[r2SCAN+D3(BJ)] monoclinic AgAuCl₄ (C2/m), in the unit cell of AgAuBr₄: reflectance at 589 nm = 13.19 %, refractive index at 589 nm = 2.139, extinction coefficient at 589 nm = 0.044, refractive index at 193 nm = 2.043, extinction coefficient at 193 nm = 0.457
[r²SCAN] tetragonal BeZrIrAl (P4₂/mmc): reflectance at 589 nm = 52.69 %, refractive index at 589 nm = 4.076, extinction coefficient at 589 nm = 2.948, refractive index at 193 nm = 1.618, extinction coefficient at 193 nm = 2.640
[SCAN] Cd3SbBr3 (Pm-3m): reflectance at 589 nm = 27.43 %, refractive index at 589 nm = 2.856, extinction coefficient at 589 nm = 0.934, refractive index at 193 nm = 1.456, extinction coefficient at 193 nm = 1.182
[r²SCAN] cubic YAgCuPb (F-43m): reflectance at 589 nm = 63.67 %, refractive index at 589 nm = 2.822, extinction coefficient at 589 nm = 4.058, refractive index at 193 nm = 0.838, extinction coefficient at 193 nm = 2.022